Simulation summary

When a zinc adatom on niobium (110) is calculated with transition-state theory on RPBE with r²SCAN+rVV10's prefactor (remark: the same calculation in r2SCAN+rVV10 missed its lab check on barriers; only a scale, as the barrier is under 3 kT), the per-path rate constant for hopping in the lowest-barrier direction at 250 °C is 1.3e+11 s⁻¹ and the per-path rate constant for hopping in the lowest-barrier direction at 400 °C is 2.1e+11 s⁻¹.
We ran r²SCAN on r²SCAN+rVV10 geometries on a C atom (in C4H11O3Si; bonded to 3 H and C; one of 2 alike) of the adsorbed product of the step O-Si(OEt)3* + H2O → O-Si(OH)(OEt)2* + EtOH (earlier: Si(OEt)4 binds at O-H and loses OEt as EtOH) on hydroxyl-covered monoclinic HfO2(-111) with OH densities of 2.3 nm⁻² (terminal) and 2.3 nm⁻² (bridging) (coverage 0.76 per nm²) (remark: the product may have lower forms) and found that its ground-state Bader charge of C is 0.04 e, its C Bader charge (core-hole state, incl. hole charge) is -1.08 e, its number of electrons gained by the adsorbate on core-hole formation from Bader analysis, which overestimates the charge transfer is 0.11 and its spread of the C 1s initial-state shifts across like atoms (highest minus lowest) is 0.22 eV.